Computed values

freestanding (001)-oriented HfO₂ thin film 4 cation layers thick, cut from the ferroelectric orthorhombic Pca2_1 phase, uncapped film with its in-plane lattice relaxed, polar direction c, areas of the unrelaxed cut, sides named by that cut's polarization; r²SCAN on r²SCAN+rVV10 geometries (remark: not checked against measurements); relative energy of the parent bulk polymorph, referenced to bulk monoclinic P21/c: 61.7 meV per cation
free-standing (001) slab of nonpolar orthorhombic (Pbcn) ZrO₂ with 8 cation layers, 5.0 x 5.6 x 5.2 Å reference cell for hkl, uncovered surfaces; one-shot HSE06 on r²SCAN+rVV10 orbitals and geometries (remark: not checked against measurements); relative energy of the parent bulk polymorph, referenced to bulk monoclinic P21/c: 108.6 meV per cation
unsupported 8-cation-layer Hf₀.₅Zr₀.₅O₂ (100) slab cleaved from the tetragonal P42/nmc phase, indexed with a = 3.6 Å, b = 3.6 Å, c = 5.2 Å, alternating Hf/Zr planes, (1×2) surface cell, unpassivated; LDA on r²SCAN+rVV10 geometries (remark: not checked against measurements); relative energy of the parent bulk polymorph, referenced to bulk monoclinic P21/c: 84.5 meV per cation